Simulation summary

amorphous In-Ga-Zn-O (In:Ga:Zn = 4:1:1), O atom (neighbours Ga at 1.96 Å (which has 4 O), In at 2.11 Å (5 O), In at 2.16 Å (5 O), In at 2.65 Å (6 O); 1.96 Å from the defect) at an O vacancy (charge +2; the missing O was bonded to 3 In and 1 Ga; nearest metals In at 2.2 Å, In at 2.3 Å, In at 2.4 Å, Ga at 2.4 Å and In at 3.1 Å), convolved with a 1 eV broadening function, energies calibrated on the observed peak of ZnO; r2SCAN with a full core hole (remark: such values missed their lab check; a learned potential made the glass); O K-edge onset energy (σ = 0.25 Mb) 531.73 eV; center of gravity of the O K-edge absorption from 528 to 548 eV 538.45 eV; position of the 1st of 3 absorption peaks at the O K edge 533.7 eV; position of the 2nd of 3 oxygen K-edge absorption peaks 539.9 eV; energy position of peak 3 of 3 in the O K-edge absorption spectrum 545.4 eV
wurtzite AlN with Zn on 8.33% of the cation sites and Hf on 8.33% of the cation sites, (0001) film at +1% biaxial strain, one quasi-random Al40Zn4Hf4N48 cell, single domain; r2SCAN+rVV10 (remark: not checked against measurements); elastic constant C11 348 GPa; elastic constant C12 132 GPa; elastic constant C13 115 GPa; elastic constant C33 296 GPa; elastic constant C44 112 GPa
a-GaZnO (Ga:Zn = 2:1), Ga atom (neighbours O at 1.85, 1.87 and 1.92 Å; H at 1.58 Å; nearest metal Zn at 2.81 Å; 1.58 Å from the defect) at an O vacancy holding one H (charge +1; as H on metal; the missing O was bonded to 2 Ga and 1 Zn; nearest metals Ga at 1.8 Å, Zn at 2.2 Å, Ga at 2.8 Å, Ga at 3.1 Å and Ga at 3.3 Å); r2SCAN ΔSCF (remark: not checked against measurements; a learned potential made the glass; without the cell's charged background, about 0.2 eV higher per unit of positive charge); Ga 2p core-level binding energy shift relative to the Ga average in the defect-free film -0.11 eV
gas-phase ligand exchange SiH2Cl2 + Al(N(CH3)2)3 → SiHCl2N(CH3)2 + AlH(N(CH3)2)2; transition-state theory with Eckart tunneling on PBE0-D3(BJ)//ωB97X-D3(BJ) (remark: not checked against measurements; a lower saddle may exist; overstated, as the saddle lies below the reactants); log10 k at 100 °C (high-pressure limit, k in cm³ molecule⁻¹ s⁻¹) -14.2; log10 k at 200 °C (high-pressure limit, k in cm³ molecule⁻¹ s⁻¹) -14.6; log10 k at 300 °C (high-pressure limit, k in cm³ molecule⁻¹ s⁻¹) -14.8; log10 k at 400 °C (high-pressure limit, k in cm³ molecule⁻¹ s⁻¹) -15.0
Os (P63/mmc), tungsten diffusion by exchange with a vacancy, on the Os sublattice, in a pair with one Os vacancy; optB86b-vdW on r2SCAN geometries (remark: the same calculation in r2SCAN missed its lab check on differences between solutes); activation energy of diffusion with equilibrium vacancies 6.41 eV; activation energy for diffusion with a frozen-in vacancy concentration 3.11 eV
the reaction Ru(CH2CHCHCH2)(CO)3* + O* → Ru(CH2CHCHCH2)(CO)2* + CO2* on Ru(0001); rev-vdW-DF2 (remark: the saddle is only one stage's, and another may be higher; DFT didn't follow the whole path); Ru-O bond length in the transition state (breaking bond) 2.32 angstrom; C-O bond length in the transition state (forming bond) 1.74 angstrom; absolute value of the transition-state imaginary frequency, frozen slab 492 1/cm; total net Bader charge of the adsorbed species in the TS geometry -1.36 e; zero-point energy contribution to the forward activation barrier 0.01 eV
Si(111), with one F on each top Si atom, recoil ejection of F from the surface, kick along the outward normal to the F atom, which has 1 F-Si bond to the surface and is outermost, 1.15 nm² cell at 0 K, one trajectory after a recoil of 6.78 eV; r2SCAN molecular dynamics; perpendicular kinetic energy E_⊥ of F at 6.83 fs 4.98 eV; perpendicular kinetic energy E_⊥ of F at 15.27 fs 2.97 eV; perpendicular kinetic energy E_⊥ of F at 24.36 fs 1.80 eV; perpendicular kinetic energy E_⊥ of F at 38.66 fs 1.02 eV; perpendicular kinetic energy E_⊥ of F at 57.01 fs 0.68 eV
monoclinic HfO2 (P21/c), sulfur substitutional on oxygen (SO), O site with 3 Hf ligands, mean bond length 2.08 Å, net spin moment 0 μB when the charge is +8 and 1 μB when it is +7; r²SCAN (remark: it has rearranged away from the named sites; the same atoms are lower as another defect; one charge is never the lowest (negative U); an unsure charge correction; this method missed its lab check); (8+/7+) charge transition level above the VBM 0.39 eV; (8+/7+) charge transition level below the CBM 4.19 eV
OH-terminated amorphous Al2O3 (7.2 OH nm⁻²), reaction O-[C4H12NSi]* + Mo(NMe2)4 → O-Mo(NMe2)3* + [C4H12NSi]NMe2 (Mo(NMe2)4 = tetrakis(dimethylamido)molybdenum) at a full inhibitor layer of bis(dimethylamino)dimethylsilane (bound by SiMe2(NMe2)2 + H* → SiC4H12N* + C2H7N; 1.8 per nm²), less one molecule per cell,, simulation cell cross-section 1.11 nm²; r2SCAN+rVV10 (remark: not checked against measurements; from a constrained structure, not a true saddle; one patch of a glass that a learned potential made; the slab has a lower form; the true top may be higher); TS energy relative to separated reactants 1.00 eV
MgF2 (P42/mnm), decohesion between adjacent (101) planes, rutile phase, fluorine termination on both faces, cut through a 1.00 Å interlayer gap; r²SCAN (remark: on a k-mesh that may miss the band edges); calculated E_g with the two halves rigidly pulled apart by 1.05 Å 6.69 eV; calculated E_g with the two halves rigidly pulled apart by 1.4 Å 6.37 eV; calculated E_g with the two halves rigidly pulled apart by 1.9 Å 6.14 eV; calculated E_g with the two halves rigidly pulled apart by 2.6 Å 6.09 eV; calculated E_g with the two halves rigidly pulled apart by 3.6 Å 6.19 eV
aqueous conversion of [In(HSO4)(H2O)5]²⁺ (octahedral, singlet, ligand bound by 1 sulfuryl O, protonated at sulfuryl O) to [In(HSO4)(H2O)6]²⁺ (capped trigonal prismatic, singlet, ligand bound by 1 sulfuryl O, protonated at sulfuryl O), balanced by liquid water; ligand, in any protonation state: sulfate; r2SCAN-D4/SMD//B3LYP-D4 with no outer waters (remark: not checked against measurements); standard-state Gibbs free energy change (25 °C) 13.2 kJ/mol
a-InZnO (In:Zn = 1:3), Zn atom (bonded to 4 O; 2.53 Å from the defect) at interstitial H (charge +1; as a hydroxyl; nearest metals Zn at 2.5 Å, Zn at 2.5 Å, Zn at 2.6 Å, Zn at 2.6 Å and Zn at 2.6 Å); r²SCAN (remark: such values missed their lab check; a learned potential made the glass; includes a lasting rearrangement of the glass); ⁶⁷Zn C_Q 9.1 MHz; electric field gradient asymmetry parameter 0.76
H2O2 + Si(OH)(AsH2)(SiH3)2 → H2O + Si(OH)(AsH2)(SiH3)(OSiH3) (in water), pure water as a continuum only, non-dissociated solutes at 1 mol/L; LC-ωPBE-D3(BJ)/SMD//B3LYP-D4 (remark: checked against only a few measurements); reaction free energy at 25 °C -511.7 kJ/mol
electron-induced dipolar dissociation of gaseous SeOBr into O⁻ and SeBr⁺; PBE0-D3(BJ)//ωB97X-D3(BJ) (remark: not checked against measurements); thermochemical threshold at 0 K 11.54 eV
the gas-phase ion-pair formation e⁻ + GeBrI3 → GeI3⁺ + Br⁻ + e⁻; PBE0-D3(BJ)//ωB97X-D3(BJ) (remark: not checked against measurements); thermochemical threshold at 0 K 7.26 eV
pristine Ir(111), Si atom (bonded to 4 O) of intact adsorbed Si(OEt)4, areal coverage of 0.98 per square nanometer; PBEsol ΔSCF on r2SCAN+rVV10 geometries (remark: not checked against measurements); core-level Si 2p3/2 binding-energy shift (relative to Si bonded to 4 O in gaseous Si(OEt)4, after adding the adsorbate-free surface's work function) 0.57 eV
hydroxylated tetragonal SrTiO3(001), SrO-ended, with 3.3 OH that bridge two Sr and 3.3 lattice OH per nm², etch step *Sr + *OH + HCl(g) → *Sr-Cl + H2O(g) (HCl turning OH into H2O, with its Cl going to Sr), 1.21 nm^2 surface supercell; HSE06-D3(BJ)//r2SCAN+rVV10 (remark: not checked against measurements; a better way to the gas may need less; the surface is metastable, as it has a lower form); desorption energy of the volatile product 1.21 eV
interstitial H near the interface of Al2O3 on GaN(0001), 0.6 Å into the amorphous Al2O3 from interface 1, the Ga face, (0001), of GaN against Al2O3, bonded to 1 O at charge +1, bonded to 1 Al at charge -1; HSE06 (remark: one site in one model; one charge is only metastable; its depth differs with its charge; this method missed its lab check; includes rebonding); ΔQ (+1/0) 6.4 amu^½ Å
electron-induced dipolar dissociation of gaseous ZnCl2(AsH3) into Cl⁻ and ZnCl(AsH3)⁺; ωB97M-V//ωB97X-D3(BJ) (remark: not checked against measurements); thermochemical threshold at 0 K 7.18 eV
gaseous RuH2(CO)3, name: tricarbonyldihydridoruthenium; ωB97M-V//ωB97X-D3(BJ) (remark: not checked against measurements); first vertical ionization energy 9.24 eV; adiabatic IE with rearrangement upon ionization 7.67 eV; EA (vertical) 1.28 eV; adiabatic electron affinity E_ea 1.54 eV; VDE of the anion 1.84 eV
nitrogen-on-oxygen substitutional defect in amorphous indium-gallium-zinc oxide (In:Ga:Zn molar ratio of 10:1:1), at the oxygen site whose three bonds to indium measured 2.07, 2.10 and 2.16 Å before defect formation; HSE06 (remark: a learned potential made the glass; not checked against measurements, and a related check on crystals missed; a single hole may be bound too weakly; one site in one model); effective electron–electron correlation energy U 1.16 eV
rock-salt MgO, oxygen divacancy (VO–VO), ground-state structure at each charge state q; HSE06 (remark: the supercell may bias an open shell's anisotropy; not checked against measurements); ΔE_f (q = +1, E_F = E_VBM) at a hydrostatic volume change ΔV/V_0 = -1.5% 66 meV; ΔE_f (q = +1, E_F = E_VBM) at a hydrostatic volume change ΔV/V_0 = +1.5% -73 meV; ΔE_f at -2% biaxial strain in the (001) plane, lowest-energy defect orientation, q = +1, E_F = E_VBM 121 meV; ΔE_f at +2% biaxial strain in the (001) plane, lowest-energy defect orientation, q = +1, E_F = E_VBM -136 meV; change in defect formation energy at -1% strain under uniaxial stress along [110] for charge state +1, most favorable orientation, Fermi level at the VBM 49 meV; change in defect formation energy at +1% strain under uniaxial stress along [110] for charge state +1, most favorable orientation, Fermi level at the VBM 10 meV
gaseous SbF3, name: antimony trifluoride; PBE0-D3(BJ)//ωB97X-D3(BJ) (remark: not checked against measurements); first vertical ionization energy 12.22 eV; adiabatic IE 11.90 eV; adiabatic electron affinity E_ea 1.05 eV; VDE of the anion 2.88 eV
the reaction MoHO2I* + H* → MoO2I* + H2* on Mo(110); r2SCAN+rVV10//rev-vdW-DF2 (remark: the same calculation in rev-vdW-DF2 missed its lab check; only an estimate, as no saddle converged); barrier height from the separately adsorbed reactants 1.40 eV